Computed values

Formula  Space group  Theory  Lattice constant a [Å]  Lattice constant b [Å]  Lattice constant c [Å]  Density [g/cm³]  Mean distance to the nearest neighbour [Å]  Mean distance from Se to its 2 nearest neighbours [Å]
monoclinic SeS₂  C2, No. 5  PBE+D3(BJ)  7.575  4.031  4.659  3.341  2.134  2.269